DFT results

| formula | space group | method | shear modulus [GPa] | Young's modulus [GPa] | Poisson ratio | density [g/cm³] | hydrostatic bulk modulus [GPa] | universal anisotropy index |
|---|---|---|---|---|---|---|---|---|
| Sc2Ir2Ga3Ge | Cm | DFT (r2SCAN) | 49.3 | 132 | 0.34 | 9.42 | 131 | 1.5 |
| MoPt2Cu | P4/mmm, No. 123 | DFT (r2SCAN) | 115 | 298 | 0.30 | 16 | 245 | 0.43 |
| Y2Ta2C3 | C2/m, No. 12 | DFT (r2SCAN) | 91.4 | 229 | 0.25 | 8.72 | 154 | 0.17 |
| CsCl-type SmRh | - | DFT (r2SCAN) | 23.6 | 66.1 | 0.40 | 10 | 110 | 0.14 |
| Sc4Ni2In5 | P2/m | DFT (r2SCAN) | 44.4 | 112 | 0.26 | 6.48 | 78.4 | 0.25 |
| C22H32Na2O16 | P-1 | r²SCAN+rVV10 | 9.2 | 24.3 | 0.32 | 1.52 | 18.9 | 2.7 |
| pyroxene-type BiGaO3 | - | DFT (r2SCAN) | 43.8 | 114 | 0.30 | 7.80 | 88.8 | 0.69 |
| Nb3Ag | Cmmm, No. 65 | DFT (r2SCAN) | 50.9 | 138 | 0.35 | 9.04 | 156 | 0.51 |